DFT results

ωB97M-V/SMD//B3LYP-D4 with 12 explicit outer waters run on aqueous [Co(NO3)3(H2O)3]⁻, octahedral, quartet, ligand bound by 3 O; ligand, in any protonation state: nitrate finished: total intrinsic atomic orbital (IAO) charge on the outer waters = -0.03 e
ωB97M-V/SMD//B3LYP-D4 with 12 explicit outer waters run on GeOF2²⁻ (aq), trigonal pyramidal, singlet finished: total intrinsic atomic orbital (IAO) charge on the outer waters = -0.60 e